Simulation summary

ZrNb2MoS8 in P3m1, Cr substituting for Nb (site 1 of 2), 1 in 6 by rVV10 => unit-cell parameter a 3.377 Å, unit-cell edge length c 24.58 Å, average distance from the impurity site to the 6 nearest atoms 2.424 Å, volumetric strain based on volume per atom -1.073 %
orthorhombic Mg$_{2}$LaY$_{2}$ in Cmcm, (001) slab, thickness t = 5.5 Å by PET-OMat-S (machine-learned potential) => specific surface energy 0.77 J m-2
orthorhombic cobalt monosilicide (CoSi) in Pnma, (100) slab, thickness t = 5.3 Å by r2SCAN meta-GGA => specific surface energy 2.67 J m-2
cubic HfMn$_{4}$In in F-43m, neutral indium vacancy defect, periodic cell with 24 atoms by r2SCAN meta-GGA (remark: doubtful) => total spin magnetic moment of the cell 53.88 μ_B
tetragonal TaNb$_{4}$Ga$_{3}$ in I4/mcm, (101) slab, thickness t = 9.1 Å by DFT (PBEsol) (remark: doubtful: the average over energy may be far from the value at the Fermi level itself, and can even change the other way) => average DOS within approximately ±0.2 eV of the Fermi level 0.877 states/eV per atom
LiAgSb2O4 in Pm by DFT (PBEsol) => mean bond length at the Li site for 4-fold coordination 2.075 Å, mean bond length at the Ag site for 4-fold coordination 2.415 Å
wurtzite beryllium oxide in P6$_{3}$mc, antimony at the beryllium position, substituted fraction x = 1/24 by DFT-LDA => computed largest energy gap near the Fermi level 2.565 eV, computed gap between the highest occupied and lowest unoccupied levels 0.000 eV; vs experiment: undoped BeO (P63mc): band gap = 10.5 eV
wolframite-type indium niobate, silver at the indium position, 25% Ag-doped by DD-RSH-CAM (remark: doubtful: the cells may differ in a second way, such as a distortion that only some of them made, so their differences needn't come from the stated change) => computed largest energy gap near the Fermi level 3.107 eV, computed gap between the highest occupied and lowest unoccupied levels 3.107 eV
Pt4Ag5 in I4/mmm, (110) surface, 12.0 Å film by DFT (PBEsol) => specific surface energy 1.89 J m-2
cubic Mg$_{4}$SiGeSe$_{8}$ in F-43m by DFT (PBEsol) => mixing enthalpy with respect to Fd-3m Mg$_{2}$SiSe$_{4}$ and Fd-3m Mg$_{2}$GeSe$_{4}$ 0.769 meV atom⁻¹
monoclinic AgBi$_{2}$Se$_{3}$Cl in P2$_{1}$/m, (010) slab, thickness t = 6.1 Å by HSE06 hybrid DFT => computed lowest direct bandgap 1.934 eV
monoclinic Tl$_{2}$SnF$_{2}$Cl$_{4}$ in C2/m by rev-vdW-DF2 => ΔE$_{f}$ -1.55 eV atom⁻¹